Relaxed structures from a DFT study of the reaction H2* → 2 H* on Al/Rh-terminated RhAl(110) precovered with 8.9 CH3 per nm²

They can include metastable forms and reference structures, such as a clean host or a free molecule. Learned potentials proposed many of the starting structures, and made any amorphous part.

A slab (Al32C9H27Rh32), relaxed in rev-vdW-DF2 with the first 32 atoms held:
100
Lattice="10.3569 0 0 -3.4523 9.7646 0 0 0 22.5" pbc="T T F"
Rh 0.863 1.221 6
Al 3.452 1.221 6
Rh 6.042 1.221 6
Al 8.631 1.221 6
Al 0 3.662 6
Rh 2.589 3.662 6
Al 5.178 3.662 6
Rh 7.768 3.662 6
Rh -0.863 6.103 6
Al 1.726 6.103 6
Rh 4.315 6.103 6
Al 6.905 6.103 6
Al -1.726 8.544 6
Rh 0.863 8.544 6
Al 3.452 8.544 6
Rh 6.042 8.544 6
Al 0 0 8.114
Rh 2.589 0 8.114
Al 5.178 0 8.114
Rh 7.768 0 8.114
Rh -0.863 2.441 8.114
Al 1.726 2.441 8.114
Rh 4.315 2.441 8.114
Al 6.905 2.441 8.114
Al -1.726 4.882 8.114
Rh 0.863 4.882 8.114
Al 3.452 4.882 8.114
Rh 6.042 4.882 8.114
Rh -2.589 7.324 8.114
Al 0 7.324 8.114
Rh 2.589 7.324 8.114
Al 5.179 7.324 8.114
Rh 6.042 1.221 10.219
Rh 0.827 1.258 10.21
Rh 7.779 3.64 10.247
Rh 2.57 3.681 10.202
Rh -0.89 6.112 10.161
Al 1.72 6.088 10.232
Rh 4.341 6.085 10.179
Rh 0.912 8.534 10.199
Rh 6.052 8.534 10.155
Al -1.707 8.558 10.204
Al 3.475 1.219 10.255
Al 8.611 1.214 10.274
Al -0.029 3.654 10.266
Al 5.177 3.659 10.29
Al 6.91 6.116 10.254
Al 3.437 8.525 10.261
Rh -0.845 9.756 12.182
Rh 0.789 4.848 12.28
Al -1.727 4.954 12.347
Rh 2.534 7.199 12.281
Al 0.009 7.331 12.287
Rh -2.521 7.439 12.307
Rh 4.262 9.679 12.274
Al 6.891 9.747 12.26
Al 1.71 2.448 12.354
Rh 4.271 2.437 12.358
Al 6.85 2.434 12.395
Al 3.478 4.879 12.41
Rh 6.081 4.978 12.351
Al 5.206 7.361 12.357
Rh 9.457 2.373 12.469
Al 1.695 9.746 12.96
C 0.445 1.897 14.231
C 2.955 6.177 14.235
H 1.554 1.925 14.343
C 8.053 2.445 14.268
C -0.126 5.249 14.251
C 4.809 8.873 14.251
H 6.956 2.6 14.418
C -2.26 7.87 14.431
C 3.953 2.494 14.517
H -1.172 5.028 14.541
C 6.162 5.143 14.507
H 3.433 5.204 14.492
H 5.216 7.868 14.491
H 0.209 0.898 14.634
H 0.038 6.274 14.621
H 1.989 6.147 14.739
H 3.602 6.901 14.737
H -1.39 8.49 14.691
H 5.554 9.55 14.687
H 8.274 1.515 14.795
H 8.484 3.292 14.816
H 0.498 4.561 14.837
H 3.876 8.957 14.816
H 3.417 1.609 14.874
H 0.076 2.643 14.944
H 3.402 3.377 14.874
H 5.505 4.374 14.926
H 7.173 4.984 14.903
H 5.84 6.119 14.887
H -2.146 6.894 14.916
H 7.216 8.352 14.871
C 1.486 9.35 14.938
H 4.934 2.493 15.01
H 1.848 8.34 15.176
H 0.434 9.4 15.261
H 5.499 0.305 15.56
